Computed values

MgInSnSb (P4mm, No. 99), -0.75% uniaxial strain along [001]
functional: DFT (PBEsol)
energy relative to the unstrained cell: 0.225 meV/atom
uniaxial stress, positive in tension: -0.259 GPa

NbW3Se7Te (P3m1, No. 156)
functional: PBEsol+SOC
density of states within about 0.4 eV of the Fermi level: 0.286 states/eV per atom